In4ON3 (space group P-43m) was studied in r²SCAN+rVV10, where its shear modulus equals 43 GPa and its Young's modulus equals 117 GPa. lithium lanthanum platinum oxide (LiLaPt2O6) (space group Pmn21) (wavelength: 193) was studied in HSE06 with independent particles, at long wavelengths, where its long-wave refractive index by independent particles on HSE06's bands equals 2.64 and its long-wave birefringence by independent particles on HSE06's bands equals 0.058. ZnSnTcN3 (space group C222) was studied in DFT-r2SCAN, where its net moment equals 0.00 μB per atom. The (101) surface of Ag2BeSiS4 (space group I-42m) was studied in DFT-r2SCAN, where its surface energy equals 0.36 J/m².